melt-quenched amorphous InGaZnO4 (quench rate 270 K/ps), O atom (bonded to 2 In and 1 Ga; 3.50 Å from the defect) at interstitial H (charge -1; as a hydroxyl; nearest metals Zn at 2.5 Å, In at 2.7 Å, Ga at 2.9 Å, In at 3.0 Å and In at 3.0 Å) by LAK on r2SCAN geometries (remark: such values missed their lab check; a learned potential made the glass; it may ionize in a larger cell; metals trap two of the electrons, and in HSE06 such forms are almost never as stable as charge +1) => C_Q(¹⁷O) 2.42 MHz